compound	space group	functional	result
Br6 Hg1 Pb2	P-1	r²SCAN	m*<sub>e</sub> along the lightest axis 0.70 m₀; largest principal value of the conduction-band effective mass tensor 2.29 m₀; electron DOS mass 0.98 m₀; CB to CB+1 separation ΔE at the CBM k-point 1.11 eV; minimum interband spacing to the next-higher band over near-edge electron states 0.72 eV; smallest principal effective mass of holes 0.90 m₀
C2 Mg1 N2 Se2	C2/m	r2SCAN+rVV10	density ρ 2.89 g/cc; signed distance to the hull of all other phases (positive above) 287 meV atom⁻¹; energy of cohesion 4.77 eV atom⁻¹
Mo3 Rh1	Pm-3n	LDA	attenuation length at a wavelength of 30.4 nm from time-dependent DFT 5.1 nm; attenuation length at a wavelength of 58.4 nm from time-dependent DFT 5.0 nm; R(30.4 nm) from TDDFT 5.45 %; R(58.4 nm) from TDDFT 33.0 %
Ca3 Mg1 N4 Ti1	P-1	r²SCAN	net magnetization 0.00 μB/atom